Task: estimate the HSE result for a 2D sheet of molybdenum(IV) selenide (MoSe2) (biaxial strain ε_∥ = +3%).
Answer: conduction band minimum below the vacuum level 4.32 eV

Q: What does LDA give for a 2D sheet of InSbSeTe2 (remark: doubtful)?
A: The conduction band minimum below the vacuum level is 4.61 eV.

Task: estimate the LDA result for a 2D sheet of GaIn3Se3S.
Answer: conduction band minimum below the vacuum level 4.45 eV

Q: What does GGA-PBEsol give for a 2D sheet of cadmium dibromide (CdBr2)?
A: The conduction band minimum below the vacuum level is 3.84 eV.